Calculations on P-site S (SP) (next to 3 Nb and 3 Ti) in TiNb<sub>3</sub>C<sub>2</sub>P<sub>2</sub> (P3m1, trigonal) (sublattice concentration 1/8) with BEEF-vdW (remark: doubtful: it includes the strain energy of another functional's geometry) yield a substitution energy of -0.45 eV.
Calculations on Co-site Zn (ZnCo) in CoPt<sub>3</sub> (I4/mmm, tetragonal) (sublattice concentration 1/8) with DFT (PBEsol) yield a substitution energy of -0.77 eV.
With MS-PBEl, we obtain for O-site Se (SeO) (site 1 of 3) in keatite (SiO<sub>2</sub>) (sublattice concentration 1/24) (remark: doubtful: it includes the strain energy of another functional's geometry) a substitution energy of 4.34 eV.
Calculations on Sn-site Ir (IrSn) in Ca<sub>2</sub>SnO<sub>4</sub> (Pbam, orthorhombic) (sublattice concentration 1/4) with DFT-LDA (remark: doubtful: it includes the strain energy of another functional's geometry) yield a substitution energy of 3.66 eV.
With PET-OMAD-S (machine-learned potential), we obtain for C-site Cl (ClC) in Zr<sub>4</sub>CN<sub>3</sub> (P-1, triclinic) (sublattice concentration 1/4) a substitution energy of 1.43 eV.
Calculations on Sr-site Ba (BaSr) (9-fold site) in Sr<sub>4</sub>Nb<sub>3</sub>O<sub>10</sub> (I4/mmm, tetragonal) (sublattice concentration 1/8) with DFT (PBEsol) yield a substitution energy of 0.18 eV.
With MACE-MPA-0 (machine-learned potential), we obtain for Cr-site Co (CoCr) in Mo<sub>3</sub>Cr (Pm-3n, cubic) (sublattice concentration 1/8) a substitution energy of -0.32 eV.
With r2SCAN meta-GGA, we obtain for As-site Te (TeAs) in SrCaCu<sub>2</sub>As<sub>2</sub> (P-3m1, trigonal) (sublattice concentration 1/8) a substitution energy of 0.67 eV.